r²SCAN on r²SCAN+rVV10 geometries gives an O atom (bonded to O and 2 Ti of the surface) of adsorbed atomic O on clean anatase TiO$_{2}$(101) (adsorbed at an areal density of 0.86/nm²) a Bader charge of O (ground state) of -0.54 e, a Bader charge of O (with the core hole, counting its charge) of -0.32 e and an adsorbate's gain of Bader electrons with the core hole (which overstates the charge transfer) of 0.78.

r²SCAN on r²SCAN+rVV10 geometries predicts that a surface O atom (bonded to H and Zr; accepting an H bond from N; 0.4 Å above the adsorbate-free surface's top heavy atom) beside intact adsorbed BuNH2 on surface-hydroxylated m-ZrO$_{2}$($\bar{1}$11) (4.5 OH_br/nm²) (adsorbed at an areal density of 0.75/nm²) (remark: a bond of the surface opens) has a Bader charge of O (ground state) of -1.30 e and a Bader charge of O (with the core hole, counting its charge) of -0.80 e.

r²SCAN on r²SCAN+rVV10 geometries predicts that a surface O atom (bonded to H and Si, and to Cu of the adsorbate; 0.1 Å above the adsorbate-free surface's top heavy atom) beside the adsorbed product of the step O-Cu(hfac)* + HCOOH → O-Cu(O2CH)* + Hhfac (earlier: Cu(hfac)2 binds at O-H and loses hfac as Hhfac) on α-cristobalite SiO2(101) with 4.9 single silanols per nm² (coverage 0.61 per nm²) (remark: the product may have lower forms) has a Bader charge of O (ground state) of -1.48 e and a Bader charge of O (with the core hole, counting its charge) of -0.89 e.

r²SCAN on r²SCAN+rVV10 geometries predicts that an O atom (bonded to C, and to Ga of the surface; O-C 1.25 Å, O-surface Ga 1.98 Å) of intact adsorbed Mo(CO)6 on clean (010) surface of β-Ga$_{2}$O$_{3}$ (adsorbed at an areal density of 0.73/nm²) (remark: the surface is metastable, as it has a lower form) has a Bader charge of O (ground state) of -1.24 e, a Bader charge of O (with the core hole, counting its charge) of -0.75 e and an adsorbate's gain of Bader electrons with the core hole (which overstates the charge transfer) of 0.29.

r²SCAN gives a Bi dopant on an Y site ($\mathrm{Bi_{Y}}$) in cubic Y$_{2}$O$_{3}$ (defect charge 0, at the Y position coordinated by 6 oxygen atoms at 2.28 Å) a Bader charge of O (mean over 6 atoms 2.4 Å from the defect's centre) of -1.42 e, a Bader charge of Y (mean over 6 atoms 3.5 Å from the defect's centre) of 2.20 e, a Bader charge of Y (mean over 3 atoms 4.0 Å from the defect's centre) of 2.20 e and a Bader charge of Y (mean over 2 atoms 5.3 Å from the defect's centre) of 2.21 e.

r²SCAN gives an O atom (bonded to 1 Hf at 1.97 Å and 2 Mo at 2.03 to 2.09 Å; 3.4 Å from the defect's centre; 1.3 Å outside the electrode's outer plane) at Y on Hf's site (3.0 Å into the monoclinic HfO2(010) from the electrode's outer plane) in a stack of Mo(110)–monoclinic HfO$_{2}$(010)–Mo(110) junction with O added at an areal density of 5.6 nm⁻² (remark: one small model of the interface; atoms move off their sites) a Bader charge of O (ground state) of -1.28 e.

r²SCAN gives the Li-Zr pair ($\mathrm{Li_{i}}$–$\mathrm{Zr_{Hf}}$) in monoclinic HfO$_{2}$ (charge +1, atom: O with 1 Li at 1.81 Å, 2 Hf at 2.11 Å and 1 Zr at 2.18 Å, 1.8 Å from the defect) a Bader charge of O (ground state) of -1.35 e and a change in the Bader charge of O (from the perfect crystal) of -0.06 e.

r²SCAN predicts that Hf on Al's site next to a vacancy of O in α-Al2O3 (R-3c) (charge +1) (remark: the vacancy's electrons may be shared out unevenly) has a Bader charge of O (one atom 2.2 Å from the defect's centre) of -1.58 e, a Bader charge of O (one atom 2.3 Å from the defect's centre) of -1.58 e, a Bader charge of Al (one atom 2.3 Å from the defect's centre) of 2.45 e, a Bader charge of Al (one atom 2.4 Å from the defect's centre) of 2.31 e, a Bader charge of O (mean over 2 atoms 2.4 Å from the defect's centre) of -1.54 e and a Bader charge of Al (one atom 2.6 Å from the defect's centre) of 2.45 e.

r²SCAN gives a Rh dopant on a Ge site ($\mathrm{Rh_{Ge}}$) in rutile GeO$_{2}$ (P4$_{2}$/mnm, No. 136) (charge -1, atom: O with 2 Ge at 1.84 to 1.85 Å and 1 Rh at 1.99 Å, 2.0 Å from the defect) a Bader charge of O (ground state) of -1.21 e and a change in the Bader charge of O (from the perfect crystal) of 0.08 e.

r²SCAN on r²SCAN+rVV10 geometries gives an O atom (bonded to Si of the surface) of reacted O2 (split into O (on N) and O (on Si)) on amorphous Si2N2O with 1.7 NH2, 3.4 OH and 3.4 NH per nm² (coverage 0.85 per nm²) (remark: one small patch, and a learned potential made the glass; the surface is metastable, as it has a lower form; other products may be lower; less sure, as electrons probably drifted into a level that the hole pulls down) a Bader charge of O (with the core hole, counting its charge) of -0.71 e and an adsorbate's gain of Bader electrons with the core hole (which overstates the charge transfer) of 0.63.

r²SCAN gives the Y-P pair ($\mathrm{Y_{Hf}}$–$\mathrm{P_{Si}}$) in HfSiO$_{4}$ (I4$_{1}$/amd, No. 141) (in the q = 0 charge state) a Bader charge of O (mean over 2 atoms 1.3 Å from the defect's centre) of -1.50 e, a Bader charge of O (mean over 2 atoms 2.4 Å from the defect's centre) of -1.51 e, a Bader charge of O (mean over 2 atoms 2.8 Å from the defect's centre) of -1.48 e, a Bader charge of O (mean over 2 atoms 2.9 Å from the defect's centre) of -1.50 e, a Bader charge of O (mean over 2 atoms 3.7 Å from the defect's centre) of -1.50 e and a Bader charge of Si (one atom 4.5 Å from the defect's centre) of 3.19 e.

r²SCAN on r²SCAN+rVV10 geometries gives a surface O atom (bonded to 3 La, and to Si of the adsorbate; 0.1 Å below the adsorbate-free surface's top heavy atom) beside reacted SiMe3Cl (split into C3H9Si (on O) and Cl (on La)) on La$_{2}$O$_{3}$(0001) (hexagonal, hydroxylated, 10.0 OH/nm²) (adsorbed at an areal density of 0.83/nm²) (remark: one of several forms of this termination; the surface is metastable, as it has a lower form; other products may be lower; a little less sure, as it converged slowly) a Bader charge of O (with the core hole, counting its charge) of -0.91 e.